Formula  Symmetry  System  Method  Remark  Result
monoclinic Cs2SnIClBr2  Pm, #6  -  GGA-PBEsol  without LO-TO splitting  top zone-centre optical mode 179 cm-1
BaLuCuCoO5  P4mm  -  rSCAN  -  net magnetic moment μ 0.43 μB/atom
Yb2O2S  P-3m1  at 3 GPa  SG4  -  volume 14.7 Å³ per atom
trigonal Hg2BeSeTe2  P3m1, #156  -  HSE06 hybrid DFT  -  calculated E_gap 0.46 eV
trigonal CdHgSTe  P3m1, #156  +0.5% biaxial strain parallel to (11-20)  Stillinger-Weber (force field)  -  volume 29.1 Å³ per atom
monoclinic C6H4BCl3N2Se  C2/m, #12  P = 4.5 GPa  HISS  -  calculated minimum direct band gap 2.107 eV
MgZnIn4Se8  R3m  -  PET-OMat-S (machine-learned potential)  -  bulk modulus B0 50 GPa
Na2MgZrSeS3  C2/m  C2/m order with 50% unlike pairs  WC  doubtful: it includes the strain energy of another functional's geometry  energy difference ΔE with respect to the Pm ordered configuration -4.835 meV atom⁻¹